Crystal	Symmetry	experiment	Functional	Result
Ag₃Li	No. 221	-	r2SCAN	volumetric mass density 8.30 g/cm³; decomposition energy ΔEd (compound minus competing phases) 6 meV per atom; crystal binding energy relative to isolated atoms 2.66 eV per atom; N(EF) 0.28 per eV per atom
Cl₆CuPa	No. 148	-	r2SCAN	volumetric mass density 4.06 g/cm³; decomposition energy ΔEd (compound minus competing phases) 4 meV per atom; crystal binding energy relative to isolated atoms 3.99 eV per atom
Br₄SeW	No. 4	-	r2SCAN+rVV10	volumetric mass density 5.37 g/cm³; decomposition energy ΔEd (compound minus competing phases) 12 meV per atom; crystal binding energy relative to isolated atoms 3.35 eV per atom
Pb₆Sn	No. 166	-	r2SCAN+rVV10	volumetric mass density 10.77 g/cm³; decomposition energy ΔEd (compound minus competing phases) 26 meV per atom; crystal binding energy relative to isolated atoms 3.13 eV per atom; N(EF) 0.46 per eV per atom
AgCu₅S₄	No. 8	-	r2SCAN	volumetric mass density 5.67 g/cm³; crystal binding energy relative to isolated atoms 3.60 eV per atom; N(EF) 0.659 per eV per atom
I₅LiNa₂	No. 164	-	r2SCAN+rVV10	volumetric mass density 4.01 g/cm³; decomposition energy ΔEd (compound minus competing phases) 44 meV per atom; crystal binding energy relative to isolated atoms 2.43 eV per atom
CuSeTl	No. 129	-	r2SCAN+rVV10	volumetric mass density 8.61 g/cm³; decomposition energy ΔEd (compound minus competing phases) 26 meV per atom; crystal binding energy relative to isolated atoms 3.35 eV per atom
BLuO₃	No. 194	BLuO3 (phase not stated): density 6.9 g/cm³	r2SCAN	volumetric mass density 5.49 g/cm³; crystal binding energy relative to isolated atoms 6.98 eV per atom
Li₄Ni₃Zn₃	No. 160	-	r2SCAN	volumetric mass density 5.49 g/cm³; decomposition energy ΔEd (compound minus competing phases) 39 meV per atom; crystal binding energy relative to isolated atoms 2.59 eV per atom; N(EF) 0.39 per eV per atom
FNb₄O₅Rb	No. 123	-	r2SCAN	volumetric mass density 6.26 g/cm³; decomposition energy ΔEd (compound minus competing phases) -27 meV per atom; crystal binding energy relative to isolated atoms 6.32 eV per atom; N(EF) 0.18 per eV per atom
B₂SSe	No. 186	-	r2SCAN	volumetric mass density 3.47 g/cm³; crystal binding energy relative to isolated atoms 4.78 eV per atom
B₂SSe₅W₂	No. 156	-	rev-vdW-DF2	volumetric mass density 7.41 g/cm³; decomposition energy ΔEd (compound minus competing phases) 29 meV per atom
LaMo₂O₈Tl	No. 126	-	r2SCAN	volumetric mass density 5.65 g/cm³; decomposition energy ΔEd (compound minus competing phases) -21 meV per atom; crystal binding energy relative to isolated atoms 5.78 eV per atom
ClNbO₄	No. 7	-	r2SCAN+rVV10	volumetric mass density 3.64 g/cm³; decomposition energy ΔEd (compound minus competing phases) 227 meV per atom; crystal binding energy relative to isolated atoms 4.78 eV per atom
Ge₃H₂I₂Si₂	No. 164	-	r2SCAN+D4	volumetric mass density 4.14 g/cm³; decomposition energy ΔEd (compound minus competing phases) 74 meV per atom
CaCu5-type Fe₅Y	No. 191	-	r2SCAN	volumetric mass density 6.80 g/cm³; decomposition energy ΔEd (compound minus competing phases) 21 meV per atom; crystal binding energy relative to isolated atoms 4.57 eV per atom; N(EF) 0.81 per eV per atom